Calculated properties

Q: What does harmonic transition-state theory on rev-vdW-DF2 give for hydrogen transfer from adsorbed SiH₂ to the Si-terminated TiSi(210) surface (b < c < a setting) to form adsorbed SiH (remark: this method missed its lab check on barriers)?
A: The log10(k_f/s⁻¹) at 200 °C is 7.6, the log10(k_f/s⁻¹) at 300 °C is 8.7, the log10(k_f/s⁻¹) at 400 °C is 9.4 and the lg(k_rev/s⁻¹) at 300 °C, site-normalised, unit coverages is 10.4.

Q: What does harmonic transition-state theory on r²SCAN+rVV10//rev-vdW-DF2 give for the reaction CCHO* + O* → CCO* + OH* on Mo(321) (remark: the same calculation in rev-vdW-DF2 missed its lab check on barriers)?
A: The log₁₀(k_1/s⁻¹), forward step, per site with θ = 1 for each adsorbed reactant, T = 200 °C is -4.0, the log₁₀(k_1/s⁻¹), forward step, per site with θ = 1 for each adsorbed reactant, T = 300 °C is -1.0, the log₁₀(k_1/s⁻¹), forward step, per site with θ = 1 for each adsorbed reactant, T = 400 °C is 1.1 and the lg(k_rev/s⁻¹) at 300 °C, site-normalised, unit coverages is 4.5.

Q: What does harmonic transition-state theory on r²SCAN+rVV10//rev-vdW-DF2 give for the reaction CH3CH* → CH2CH* + H* on Pt(111) (remark: the same calculation in rev-vdW-DF2 missed its lab check on barriers)?
A: The log10(k_f/s⁻¹) at 200 °C is 8.6, the log10(k_f/s⁻¹) at 300 °C is 9.3, the log10(k_f/s⁻¹) at 400 °C is 9.8 and the lg(k_rev/s⁻¹) at 300 °C, site-normalised, unit coverages is 5.5.

Task: estimate the harmonic transition-state theory on RPBE//rev-vdW-DF2 result for the surface reaction CH₃C(C)CH₃_ads → CH₃C(C)CH₂_ads + H_ads on single-crystal Ir(111).
Answer: log10(k_f/s⁻¹) at 200 °C 4.3, log10(k_f/s⁻¹) at 300 °C 5.7, log10(k_f/s⁻¹) at 400 °C 6.8 and lg(k_rev/s⁻¹) at 300 °C, site-normalised, unit coverages 6.4

Task: estimate the harmonic transition-state theory on rev-vdW-DF2 result for the reaction MoO2(NH3)* → MoO2(NH2)* + H* on Mo/N-terminated β-Mo2N(001) (remark: this method missed its lab check on barriers).
Answer: log10(k_f/s⁻¹) at 200 °C -0.3, log10(k_f/s⁻¹) at 300 °C 1.8, log10(k_f/s⁻¹) at 400 °C 3.3 and lg(k_rev/s⁻¹) at 300 °C, site-normalised, unit coverages -1.6

Task: estimate the harmonic transition-state theory on RPBE//rev-vdW-DF2 result for the surface step Ru(CH₂CHCHCH₂)(CO)₃* + O* → Ru(CO)₃* + CH₂CHCHCH₂O* on the (0001) face of ruthenium (remark: the saddle is only one stage's, and another may be higher; a much lower path may exist; DFT didn't follow the whole path).
Answer: log₁₀(k_1/s⁻¹), forward step, per site with θ = 1 for each adsorbed reactant, T = 200 °C -13.6, log₁₀(k_1/s⁻¹), forward step, per site with θ = 1 for each adsorbed reactant, T = 300 °C -8.7, log₁₀(k_1/s⁻¹), forward step, per site with θ = 1 for each adsorbed reactant, T = 400 °C -5.3 and lg(k_rev/s⁻¹) at 300 °C, site-normalised, unit coverages -2.4

Q: What does harmonic transition-state theory on rev-vdW-DF2 give for the reaction CH2NCH* → CH2NC* + H* on N-terminated ε-TaN(10-11) (remark: this method missed its lab check on barriers; the barrier may be too low, as DFT didn't follow the whole path)?
A: The log10(k_f/s⁻¹) at 200 °C is 1.4, the log10(k_f/s⁻¹) at 300 °C is 3.5, the log10(k_f/s⁻¹) at 400 °C is 5.0 and the lg(k_rev/s⁻¹) at 300 °C, site-normalised, unit coverages is 4.4.

Task: estimate the harmonic transition-state theory on r²SCAN+rVV10//rev-vdW-DF2 result for C₂H₅ dissociation into CH₃ and CH₂ on the Si-terminated (011) surface of PtSi (lattice axes b < a < c) (remark: the same calculation in rev-vdW-DF2 missed its lab check on barriers).
Answer: log10(k_f/s⁻¹) at 200 °C -14.6, log10(k_f/s⁻¹) at 300 °C -9.9, log10(k_f/s⁻¹) at 400 °C -6.5 and lg(k_rev/s⁻¹) at 300 °C, site-normalised, unit coverages -8.5

Q: What does harmonic transition-state theory on r²SCAN+rVV10//rev-vdW-DF2 give for the reaction Al(iPr-amd)* → Al* + iPr-amd* on Al/Ni-terminated NiAl(110) (iPr-amd: N,N'-diisopropylacetamidinate) (remark: the same calculation in rev-vdW-DF2 missed its lab check on barriers)?
A: The log10(k_f/s⁻¹) at 200 °C is -13.7, the log10(k_f/s⁻¹) at 300 °C is -9.3, the log10(k_f/s⁻¹) at 400 °C is -6.2 and the lg(k_rev/s⁻¹) at 300 °C, site-normalised, unit coverages is 4.8.

Task: estimate the harmonic transition-state theory on r²SCAN+rVV10//rev-vdW-DF2 result for loss of one I atom from adsorbed SiCl₂I to the surface, forming SiCl₂* and I*, on Si-terminated TiSi₂ (C54) (111) (remark: the same calculation in rev-vdW-DF2 missed its lab check on barriers).
Answer: log10(k_f/s⁻¹) at 200 °C 11.6, log10(k_f/s⁻¹) at 300 °C 11.8, log10(k_f/s⁻¹) at 400 °C 11.9 and lg(k_rev/s⁻¹) at 300 °C, site-normalised, unit coverages 9.8

Task: estimate the harmonic transition-state theory on RPBE//rev-vdW-DF2 result for Ta(N(CH₃)₂)3* dissociation to Ta(N(CH₃)₂)2* + N(CH₃)₂* on the Si termination of TaSi₂(101̄2) (remark: the barrier may be too low, as DFT didn't follow the whole path).
Answer: log10(k_f/s⁻¹) at 200 °C 9.6, log10(k_f/s⁻¹) at 300 °C 10.2, log10(k_f/s⁻¹) at 400 °C 10.7 and lg(k_rev/s⁻¹) at 300 °C, site-normalised, unit coverages 6.2

Q: What does harmonic transition-state theory on rev-vdW-DF2 give for H–P bond scission of PH* to H* + P* over the Al/Co termination of CoAl(110) (remark: this method missed its lab check on barriers; the saddle is mainly another motion than the bond's breaking)?
A: The log10(k_f/s⁻¹) at 200 °C is 8.9, the log10(k_f/s⁻¹) at 300 °C is 9.7, the log10(k_f/s⁻¹) at 400 °C is 10.2 and the lg(k_rev/s⁻¹) at 300 °C, site-normalised, unit coverages is 3.2.